DFT-PBEsol predicts that Fe7Al2 (space group P-3m1, no. 164) has a formation enthalpy of -0.18 eV per atom. DFT-PBEsol predicts that Pt4NiHg (space group P4/mmm, no. 123) has a formation enthalpy of -0.01 eV per atom. DFT-PBEsol gives SrScIr2Ga2 (space group P-3m1, no. 164) a formation enthalpy of -0.68 eV per atom. PBEsol+D3(BJ) predicts that Au3Cu2 (space group P-3m1, no. 164) has a formation enthalpy of 0.11 eV per atom.